First-principles data

With HSE06+D3, we obtain for RhScBr6 [C2] (on the lattice of RhAlBr6) a calculated smallest direct gap of 3.073 eV.

With HSE, we obtain for Zn4NiAu [P4/mmm] (on the lattice of Pt4NiAu) a density of states within about 0.2 eV of the Fermi level of 0.267 states/eV per atom.

Calculations on RbKInF₅ [#47] with GGA-PBEsol yield a lowest optical phonon at the zone centre (negative if imaginary) of -56.30 cm⁻¹, a mean electronic relative permittivity of 1.981 and a long-wavelength refractive index (mean over directions) of 1.408.

Calculations on CuS [#186] (-2.4% biaxial strain parallel to (0001)) with HSE (remark: doubtful) yield an energy relative to the unstrained cell of 4.380 meV/atom.

With DFT-LDA, we obtain for CrAu2Pd [P4/mmm] a volume of 15.2 Å³ per atom.

Calculations on Ti₄Ta₄CrMo [#2] (-3.6% biaxial strain parallel to (001)) with HSE yield a calculated band gap of 0.00 eV.

With r2SCAN+rVV10, we obtain for Sr₄SnSi₂GeO₁₂ [#1] a volume of 14.8 Å³ per atom.

Calculations on Ti2Sn [I4/mmm] with optB88-vdW (remark: without LO-TO splitting) yield a highest zone-center phonon frequency of 252 cm⁻¹.

With r²SCAN, we obtain for Mg₅Se₂Te₃ [#119] (-1.6% uniaxial strain parallel to [001]) (remark: without LO-TO splitting) a highest zone-center phonon frequency of 300 cm⁻¹.

With MACE-MPA-0 (machine-learned potential), we obtain for Ni3CuSi2 [P6/mmm] a lowest optical phonon at the zone centre (negative if imaginary) of 56.26 cm⁻¹.

Calculations on SrYScTe₄ [#10] (+2.4% biaxial strain parallel to (001)) with PET-OMAD-S (machine-learned potential) (remark: without LO-TO splitting) yield a highest zone-center phonon frequency of 209 cm⁻¹.

Calculations on InGeTe [#166] with HSE (remark: doubtful: it includes the strain energy of another functional's geometry) yield a formation energy of -0.26 eV per atom.

With GGA-PBEsol, we obtain for AlAsO₄ [#216] a Poisson's ratio (Hill average) of 0.367, a longitudinal speed of sound in a polycrystal of 8.058 km/s, a transverse speed of sound in a polycrystal of 3.698 km/s and an elastic Debye temperature of 456.4 K.

Calculations on CdGa₂SnAs₄ [#121] with GW (G₀W₀@r2SCAN) yield a calculated band gap of 0.56 eV.

Calculations on Mg₃HgTe₄ [#215] with r²SCAN yield a shear modulus (Hill average) of 13.66 GPa, a Young's modulus (Hill average) of 36.63 GPa, a highest zone-centre vibration of the computed cell of 267.3 cm⁻¹, an energy of mixing from HgTe and MgTe in the F-43m structure of 8.329 meV/atom, a Poisson's ratio (Hill average) of 0.341 and a longitudinal speed of sound in a polycrystal of 3.443 km/s.

Calculations on SrZrO₂Te [#99] with WC (remark: doubtful) yield a hole mass (harmonic mean over directions) of 0.788 m_e.